DFT results

We ran OFR2 on a Ga atom occupying a Ti lattice site (Ga_Ti) in L12 TiPd3 (Pm-3m) (sublattice concentration 1/8) (remark: doubtful) and found that its average DOS within approximately ±0.4 eV of the Fermi level is 0.302 states/eV per atom.

We ran DFT (PBEsol) on HfZr2W3N6 (P3) and found that its volume is 11.5 Å³ per atom.